1. Ge1 Sc1 Te4 in Cmc2_1, No. 36: LDA near-Fermi-level density of states (DOS, window half-width ≈ 0.4 eV) 0.438 states/eV per atom
2. palladium bismuth telluride (Pd2BiTe3) in P-3m1, No. 164, I substitutional on Te, 1/18 substitution: HSEsol near-Fermi-level density of states (DOS, window half-width ≈ 0.4 eV) 0.395 states/eV per atom